Simulation summary

| Formula | Space group | Functional | Remark | Net magnetic moment [μB/atom] |
|---|---|---|---|---|
| scheelite-type potassium tetraoxorhenate(VII) | - | HSE06 | - | 0.00 |
| tetragonal KNa2Cl7 | I4/mmm, #139 | r2SCAN+rVV10 | - | 0.00 |
| orthorhombic TbAuZn | Pnma, #62 | PBE | 4f moments left out | 0.00 |
| Li2Ni7 | P-31m | r2SCAN | - | 0.45 |
| orthorhombic Cd2(OH)3F | Imm2, #44 | r2SCAN+D4 | - | 0.00 |
| tetragonal WMn2B2 | P4/m, #83 | r2SCAN | - | 0.83 |
| IrCuGe | Fdd2 | r2SCAN | - | 0.00 |
| hexagonal BaZn(CO3)2 | P63/m, #176 | r2SCAN | - | 0.00 |
| Lu2IrO6 | P312 | r2SCAN | - | 0.00 |
| tetragonal bismuth orthoniobate | I41/a, #88 | r2SCAN+rVV10 | - | 0.00 |
| CsNa2AuO2 | Pnnm | r2SCAN | - | 0.00 |
| monoclinic Li3B13N14 | P21, #4 | r2SCANh | - | 0.00 |
| monoclinic Ba2SiSe4 | P21/m, #11 | PBE | - | 0.00 |
| antifluorite dipotassium monoxide | - | r2SCAN+rVV10 | - | 0.00 |
| monoclinic Ni2ZnB | P21/m, #11 | r2SCAN | - | 0.00 |
| cubic iridium diboride | Fm-3m, #225 | r2SCAN | - | 0.00 |
| rhombohedral NdAlH6 | R-3, #148 | r2SCAN | 4f moments left out | 0.00 |
| orthorhombic Tl3(NO3)Br2 | Amm2, #38 | r2SCAN+rVV10 | - | 0.00 |
| tetragonal CsLa2Cl5 | I4/mcm, #140 | HSE06+D3 | - | 0.00 |
| MgMnS2 | Imm2 | r2SCAN+rVV10 | - | 0.00 |
| orthorhombic antimony orthophosphate | Fddd, #70 | r2SCAN | - | 0.00 |
| tetragonal CsTi2F7 | P4/mmm, #123 | r2SCAN | the magnetic order is undecided | 0.20 |
| tetragonal Ruddlesden-Popper Sr3Hf2O7 | I4/mmm | HSE06+D3 | - | 0.00 |
| CaFe3O6 | C2/m | r2SCAN+U | - | 0.40 |
| trigonal Sc2Ti2B5C | P3m1, #156 | r2SCAN | - | 0.00 |
| monoclinic zirconium(II) iodide | C2/m, #12 | r2SCAN+D3 | - | 0.00 |
| FeTc2O4 | Imm2 | r2SCAN | - | 0.00 |
| cubic H2SiO2 | P4332, #212 | r2SCAN | - | 0.00 |
| trigonal Mg2CdP2 | P3m1, #156 | PBE | - | 0.00 |
| rhombohedral CrWMo2O6 | R3, #146 | r2SCAN+U | - | 0.00 |
| monoclinic Y2Sc5Cl10 | Cm, #8 | r2SCAN | - | 0.02 |
| triclinic Fe4Cl13 | P-1, #2 | r2SCAN+rVV10 | - | 1.12 |